DFT (r2SCAN) predicts that Ca3GeO (Pnma) has an electrons per atom (filled shells, Ge 4s) of 1.7, a band centre from the valence band top (filled shells, Ge 4s) of -7.74 eV, an electrons per atom (filled shells, Ge 4p) of 4.5, a band centre from the valence band top (filled shells, Ge 4p) of -1.48 eV, an electrons per atom (filled shells, O 2p) of 5.4 and a band centre from the valence band top (filled shells, O 2p) of -4.97 eV. r2SCAN+U predicts that Rb3CuMn2Cl9 (C2/m) has a formation energy of -1.73 eV/atom. DFT (r2SCAN) predicts that Mg4RhPdGe2 (P-6m2) has a mean Bader charge (Mg) of 1.53 e, a mean Bader charge (Rh) of -2.61 e, a mean Bader charge (Pd) of -2.17 e and a mean Bader charge (Ge) of -0.67 e. DFT (r2SCAN) predicts that Pt₃Rh₃Ru₂ (Immm) has a mean interband ε2 from 800 to 2500 nm of 108.